At the r2SCAN + SOC level, electron carriers in AgAuTeSe₃ in #11 (remark: The undoped crystal's own electrons and holes change the coefficient by 10 μV/K or more up to 10¹⁹ per cm³ at 300 K, up to 10²⁰ at 600 K and up to 10²⁰ at 900 K, and the second set's often at heavier doping and lower temperature too. Those values, of which some even have their sign reversed, hang on the overlap, and on giving electrons and holes the same relaxation time. r2SCAN can close a real gap. HSE06 gives these bands a gap of 0.28 eV) shows a Seebeck coefficient S at T = 900 K and doping concentration 1e+18 cm⁻³ of -2 uV/K and a Seebeck coefficient S at T = 900 K and doping concentration 1e+19 cm⁻³ of -14 uV/K.
At the HSE06 + SOC level, hole carriers in Bi₂Te₃ in #12 shows a Seebeck coefficient S at T = 900 K and doping concentration 1e+19 cm⁻³ of -9 uV/K.
At the r2SCAN + SOC level, hole carriers in Sr₄Cu₂O₇ in #14 (remark: The undoped crystal's own electrons and holes change the coefficient by 10 μV/K or more up to 10¹⁹ per cm³ at 900 K, and the second set's often at heavier doping and lower temperature too. Those values hang on the gap, and on giving electrons and holes the same relaxation time. r2SCAN usually makes a gap too narrow) shows a Seebeck coefficient S at T = 900 K and doping concentration 1e+18 cm⁻³ of 146 uV/K.
At the HSE06 + SOC level, hole carriers in Ba₄VN₄ in #2 shows a Seebeck coefficient S at T = 900 K and doping concentration 1e+18 cm⁻³ of 1 uV/K.
At the r2SCAN + SOC level, electron carriers in Bi₂Sb₂Te₃Se₃ in #160 (remark: The undoped crystal's own electrons and holes change the coefficient by 10 μV/K or more up to 10¹⁹ per cm³ at 300 K, up to 10¹⁹ at 600 K and up to 10²⁰ at 900 K, and the second set's often at heavier doping and lower temperature too. Those values, of which some even have their sign reversed, hang on the gap, and on giving electrons and holes the same relaxation time. r2SCAN usually makes a gap too narrow. HSE06 gives these bands a gap of 0.06 eV) shows a Seebeck coefficient S at T = 900 K and doping concentration 1e+18 cm⁻³ of 31 uV/K and a Seebeck coefficient S at T = 900 K and doping concentration 1e+19 cm⁻³ of 10 uV/K.
At the r2SCAN + SOC level, electron carriers in K₃BP₂ in #15 shows a Seebeck coefficient S at T = 900 K and doping concentration 1e+21 cm⁻³ of -118 uV/K.
At the HSE06 + SOC level, hole carriers in MgZn₄Se₅ in #156 shows a Seebeck coefficient S at T = 900 K and doping concentration 1e+18 cm⁻³ of 644 uV/K, a Seebeck coefficient S at T = 900 K and doping concentration 1e+19 cm⁻³ of 447 uV/K, a Seebeck coefficient S at T = 900 K and doping concentration 1e+20 cm⁻³ of 259 uV/K and a Seebeck coefficient S at T = 900 K and doping concentration 1e+21 cm⁻³ of 116 uV/K.
According to HSE06 + SOC, holes in LiH3As2O7 in C2/m (remark: The holes are so heavy that they may hop rather than move in bands, which the calculation assumes) has a Seebeck coefficient S at T = 900 K and doping concentration 1e+18 cm⁻³ of 886 uV/K, a Seebeck coefficient S at T = 900 K and doping concentration 1e+19 cm⁻³ of 688 uV/K, a Seebeck coefficient S at T = 900 K and doping concentration 1e+20 cm⁻³ of 490 uV/K and a Seebeck coefficient S at T = 900 K and doping concentration 1e+21 cm⁻³ of 294 uV/K.
At the r2SCAN + SOC level, electrons in Ge5Te4Se in I4/mmm (remark: The undoped crystal's own electrons and holes change the coefficient by 10 μV/K or more up to 10¹⁹ per cm³ at 300 K, up to 10²⁰ at 600 K and up to 10²⁰ at 900 K, and the second set's often at heavier doping and lower temperature too. Those values, of which some even have their sign reversed, hang on the gap, and on giving electrons and holes the same relaxation time. r2SCAN usually makes a gap too narrow. HSE06 gives these bands a gap of 0.25 eV) shows a Seebeck coefficient S at T = 900 K and doping concentration 1e+19 cm⁻³ of 53 uV/K and a Seebeck coefficient S at T = 900 K and doping concentration 1e+20 cm⁻³ of -101 uV/K.
According to HSE06 + SOC, holes in CuGaTe2 in P3m1 has a Seebeck coefficient S at T = 900 K and doping concentration 1e+18 cm⁻³ of -54 uV/K, a Seebeck coefficient S at T = 900 K and doping concentration 1e+19 cm⁻³ of -48 uV/K, a Seebeck coefficient S at T = 900 K and doping concentration 1e+20 cm⁻³ of 11 uV/K and a Seebeck coefficient S at T = 900 K and doping concentration 1e+21 cm⁻³ of 67 uV/K.
According to r2SCAN + SOC, hole carriers in Ag₄HgGe₂S₇ in #9 (remark: The undoped crystal's own electrons and holes change the coefficient by 10 μV/K or more up to 10¹⁹ per cm³ at 900 K, and the second set's often at heavier doping and lower temperature too. Those values hang on the gap, and on giving electrons and holes the same relaxation time. r2SCAN usually makes a gap too narrow. HSE06 gives these bands a gap of 1.62 eV) has a Seebeck coefficient S at T = 900 K and doping concentration 1e+18 cm⁻³ of 10 uV/K.
According to r2SCAN + SOC, hole carriers in 51R-SiC in #160 has a Seebeck coefficient S at T = 900 K and doping concentration 1e+18 cm⁻³ of 741 uV/K, a Seebeck coefficient S at T = 900 K and doping concentration 1e+19 cm⁻³ of 543 uV/K, a Seebeck coefficient S at T = 900 K and doping concentration 1e+20 cm⁻³ of 346 uV/K and a Seebeck coefficient S at T = 900 K and doping concentration 1e+21 cm⁻³ of 159 uV/K.
According to r2SCAN + SOC, electron carriers in Ba₃P₄O₁₃ in #2 has a Seebeck coefficient S at T = 900 K and doping concentration 1e+21 cm⁻³ of -28 uV/K.
At the r2SCAN + SOC level, holes in Bi3AsSe3 in P21/m (remark: The undoped crystal's own electrons and holes change the coefficient by 10 μV/K or more up to 10¹⁹ per cm³ at 300 K, up to 10²⁰ at 600 K and up to 10²⁰ at 900 K, and the second set's often at heavier doping and lower temperature too. Those values, of which some even have their sign reversed, hang on the gap, and on giving electrons and holes the same relaxation time. r2SCAN usually makes a gap too narrow. HSE06 gives these bands a gap of 0.04 eV) shows a Seebeck coefficient S at T = 900 K and doping concentration 1e+18 cm⁻³ of -53 uV/K, a Seebeck coefficient S at T = 900 K and doping concentration 1e+19 cm⁻³ of -37 uV/K and a Seebeck coefficient S at T = 900 K and doping concentration 1e+20 cm⁻³ of 94 uV/K.
According to r2SCAN + SOC, hole carriers in Li₈Pb₃ in #166 (remark: The undoped crystal's own electrons and holes change the coefficient by 10 μV/K or more up to 10²⁰ per cm³ at 300 K, up to 10²¹ at 600 K and up to 10²¹ at 900 K, and the second set's often at heavier doping and lower temperature too. Those values hang on the overlap, and on giving electrons and holes the same relaxation time. r2SCAN can close a real gap. HSE06 gives these bands no gap) has a Seebeck coefficient S at T = 900 K and doping concentration 1e+21 cm⁻³ of 5 uV/K.
According to HSE06 + SOC, holes in Sr2AuP in P21/m has a Seebeck coefficient S at T = 900 K and doping concentration 1e+18 cm⁻³ of 684 uV/K, a Seebeck coefficient S at T = 900 K and doping concentration 1e+19 cm⁻³ of 552 uV/K, a Seebeck coefficient S at T = 900 K and doping concentration 1e+20 cm⁻³ of 357 uV/K and a Seebeck coefficient S at T = 900 K and doping concentration 1e+21 cm⁻³ of 174 uV/K.